Calculated properties

Formula  Symmetry  System  Functional  Remark  Result
bixbyite In<sub>2</sub>O<sub>3</sub>  -  Ti replacing In neighboring an In monovacancy (Ti<sub>In</sub>–V<sub>In</sub>), charge -1, spin 1/2, on the In site with 6 O at a mean 2.18 Å and the In site with 6 O at a mean 2.19 Å, about C1 symmetry, nucleus: O with 4 In at 2.17 to 2.25 Å, 2.72 Å from the atom with the most spin  HSE06  this charge is never the stable one  ¹⁷O Fermi contact term -4.87 MHz; ¹⁷O axial hyperfine parameter b with A∥ = a + 2b -8.77 MHz; ¹⁷O nuclear quadrupole coupling e²Qq/h 1.94 MHz; quadrupole asymmetry parameter 0.76; site spin magnetisation (Voronoi-cell integration) 0.046 electrons; integrated s spin density inside the atomic PAW sphere 0.001 electrons
alpha-quartz SiO2  P3221  interstitial F, charge 0, spin 1/2, about C1 symmetry, nucleus: O with 2 Si at 1.60 to 1.62 Å, 2.57 Å from the atom with the most spin  r2SCAN on HSE06 geometries  in a test radical the isotropic part was over 25% off the all-electron value  ¹⁷O Fermi contact term -13.9 MHz; ¹⁷O axial hyperfine parameter b with A∥ = a + 2b -7.84 MHz
monoclinic HfO<sub>2</sub>  -  N interstitial defect (N<sub>i</sub>), charge 0, spin 1/2, about C1 symmetry, nucleus: O with 4 Hf at 2.16 to 2.25 Å, 2.76 Å from the atom with the most spin  DD-PBE0 on HSE06 geometries  -  ¹⁷O Fermi contact term -13.9 MHz; ¹⁷O axial hyperfine parameter b with A∥ = a + 2b -4.72 MHz; ¹⁷O nuclear quadrupole coupling e²Qq/h -0.78 MHz; site spin magnetisation (Voronoi-cell integration) 0.029 electrons
monoclinic ZrO<sub>2</sub>  #14  C replacing O (C<sub>O</sub>), charge +1, spin 1/2, on the O site with 3 Zr at a mean 2.09 Å, about C1 symmetry, nucleus: O with 4 Zr at 2.12 to 2.30 Å, 2.6 Å from the atom with the most spin  HSE06  this charge is never the stable one  ¹⁷O Fermi contact term -9.12 MHz; ¹⁷O axial hyperfine parameter b with A∥ = a + 2b -3.12 MHz; site spin magnetisation (Voronoi-cell integration) 0.023 electrons; integrated s spin density inside the atomic PAW sphere 0.001 electrons; net p-electron spin within the atom's projector augmented-wave sphere 0.012 electrons
beta-Ga2O3  C2/m  N on O's site next to N on O's site, charge -1, spin 1/2, on the O site with 3 Ga at a mean 1.87 Å and the O site with 3 Ga at a mean 1.87 Å, about C2h symmetry, nucleus: O with 4 Ga at 1.88 to 2.15 Å, 2.88 Å from the atom with the most spin, mean of 4 alike  r2SCAN on HSE06 geometries  this charge is never the stable one; in a test radical the isotropic part was over 25% off the all-electron value  ¹⁷O Fermi contact term 4.21 MHz; ¹⁷O axial hyperfine parameter b with A∥ = a + 2b -0.20 MHz
corundum (Al<sub>2</sub>O<sub>3</sub>)  -  Al monovacancy (V<sub>Al</sub>), charge +2, spin 3/2, about C1 symmetry, nucleus: O with 4 Al at 1.88 to 2.04 Å, 5.12 Å from the atom with the most spin  PBEsol on HSE06 geometries  a lower, rearranged state exists; the state is in doubt  ¹⁷O Fermi contact term -5.75 MHz; ¹⁷O axial hyperfine parameter b with A∥ = a + 2b -11.1 MHz; site spin magnetisation (Voronoi-cell integration) 0.205 electrons
β-Si3N4  P63/m  C on N's site next to interstitial O, charge +2, spin 1/2, on the N site with 3 Si at a mean 1.73 Å, about C1 symmetry, nucleus: O with 1 C at 1.38 Å and 2 Si at 1.78 to 1.81 Å, part of the defect, 1.38 Å from the atom with the most spin  HSE06  -  ¹⁷O Fermi contact term -6.13 MHz; ¹⁷O axial hyperfine parameter b with A∥ = a + 2b -9.41 MHz; ¹⁷O nuclear quadrupole coupling e²Qq/h 9.31 MHz; quadrupole asymmetry parameter 0.38; site spin magnetisation (Voronoi-cell integration) 0.049 electrons; integrated s spin density inside the atomic PAW sphere 0.001 electrons
HfSiO<sub>4</sub>  #141  H interstitial defect neighboring a H interstitial defect (H<sub>i</sub>–H<sub>i</sub>), charge -1, spin 1/2, about C2 symmetry, nucleus: O with 1 Si at 1.63 Å and 2 Hf at 2.16 to 2.22 Å, 2.4 Å from the atom with the most spin, mean of 2 alike  PBEsol on HSE06 geometries  this charge is never the stable one  ¹⁷O Fermi contact term -24.2 MHz; ¹⁷O axial hyperfine parameter b with A∥ = a + 2b -3.61 MHz; ¹⁷O nuclear quadrupole coupling e²Qq/h -2.64 MHz; site spin magnetisation (Voronoi-cell integration) 0.025 electrons
InGaZnO<sub>4</sub>  #10  F replacing O neighboring a F interstitial defect (F<sub>O</sub>–F<sub>i</sub>), Ga and Zn ordered in rows, charge +1, spin 1/2, on the O site with 2 Ga and 2 Zn at a mean 1.99 Å, about C1 symmetry, nucleus: O with 1 Ga at 1.90 Å and 2 Zn at 2.00 to 2.02 Å, 2.29 Å from the atom with the most spin  DD-PBE0 on HSE06 geometries  -  ¹⁷O Fermi contact term -69.8 MHz; ¹⁷O axial hyperfine parameter b with A∥ = a + 2b -74.3 MHz; ¹⁷O nuclear quadrupole coupling e²Qq/h -6.34 MHz; site spin magnetisation (Voronoi-cell integration) 0.455 electrons
rutile GeO<sub>2</sub>  #136  F replacing O neighboring a Ge monovacancy (F<sub>O</sub>–V<sub>Ge</sub>), charge -2, spin 1/2, about Cs symmetry, nucleus: O with 2 Ge at 1.91 Å, with the most spin  r2SCAN on HSE06 geometries  in a test radical the isotropic part was over 25% off the all-electron value  ¹⁷O Fermi contact term -93.6 MHz; ¹⁷O axial hyperfine parameter b with A∥ = a + 2b -118 MHz
wurtzite ZnO  #186  F replacing O neighboring a Zn monovacancy (F<sub>O</sub>–V<sub>Zn</sub>), charge +1, spin 1, about Cs symmetry, nucleus: O with 4 Zn at 1.95 to 1.98 Å, 3.03 Å from the atom with the most spin, mean of 2 alike  HSE06  -  ¹⁷O Fermi contact term -1.77 MHz; ¹⁷O axial hyperfine parameter b with A∥ = a + 2b -2.79 MHz; ¹⁷O nuclear quadrupole coupling e²Qq/h -0.59 MHz; quadrupole asymmetry parameter 0.34; site spin magnetisation (Voronoi-cell integration) 0.030 electrons; integrated s spin density inside the atomic PAW sphere 0.001 electrons
HfZrO4  Pc  La on Hf's site, polar orthorhombic phase, Hf and Zr in alternate (001) planes, charge 0, spin 1/2, about C1 symmetry, nucleus: O with 2 Hf at 2.05 to 2.13 Å and 1 Zr at 2.17 Å, 2.7 Å from the atom with the most spin  PBEsol on HSE06 geometries  a lower, rearranged state exists; the defect's images may have set the spin's place  ¹⁷O Fermi contact term -4.42 MHz; ¹⁷O axial hyperfine parameter b with A∥ = a + 2b -10.1 MHz; ¹⁷O nuclear quadrupole coupling e²Qq/h 0.75 MHz; site spin magnetisation (Voronoi-cell integration) 0.064 electrons